Simulation summary

Calculations on orthorhombic TiNbCo2Pt2Al2 (space group C222) with MACE-MPA-0 (machine-learned potential) yield a v_t (polycrystal) of 2.569 km/s and a Debye temperature from elastic constants of 355.0 K.

With GGA-PBEsol, we obtain for a Ga_Si center in a sheet of silicon disulfide (SiS2) (4.17% Ga-doped) a workfunction of 6.30 eV.

With HSE06, we obtain for the (001) surface of Ti2Rh (space group I4/mmm) (19.4 Å film) (remark: doubtful: it includes the strain energy of another functional's geometry) a surface formation energy of 3.09 J/m².

With r²SCAN, we obtain for the (100) surface plane of tetragonal Cu8Si (space group I4/mmm) (film thickness 15.0 Å) a mean nearest-neighbor separation of 2.459 Å, a film thickness measured between the outermost atomic centers of 13.60 Å and a separation of the closest pair of atoms of 2.412 Å.

Calculations on the (001) surface plane of tetragonal CsF2 (space group I4/mmm) (film thickness 7.1 Å) with GGA-PBEsol yield a workfunction of 7.04 eV.

With PET-OMat-S (machine-learned potential), we obtain for a Zn_Pd center in hexagonal Pd3Au3Ga2 (space group P-62m) (on 1 of 9 sublattice sites) a ΔE_sub of 0.64 eV.

Calculations on tetragonal VRu2Zn (space group P4/mmm) with HSE06 yield a formation energy of -0.40 eV/atom.

Calculations on Ge substituting for Ga (site 6 of 7) in Ga7P6As (space group R3m) (1 in 21) with r²SCAN (remark: doubtful) yield a total spin magnetic moment of the cell of 0.250 μ_B and a maximum site-projected spin moment of 0.039 μ_B.

Calculations on rhombohedral Zr3S2Te4 (space group R3) with rev-vdW-DF2 yield an average volume per atom of 27.9 Å³ per atom.

Calculations on monoclinic Ti2Pt2S5O3 (space group Cm) with HSEsol yield a D(E) averaged from about 0.4 eV below to about 0.4 eV above E_F of 0.063 states/eV per atom.

Calculations on a neutral Li_i center in trigonal Ba3ZrCr2O9 (space group P-3m1) (30-atom simulation cell, with respect to the elemental phases) with r2SCAN+rVV10 yield an E_form of -0.79 eV.

Calculations on a neutral Co vacancy in CoNi3Cu4 (space group P4mm) (32-atom cell, from the pure elements) with GGA-PBEsol yield an E_form of 1.30 eV.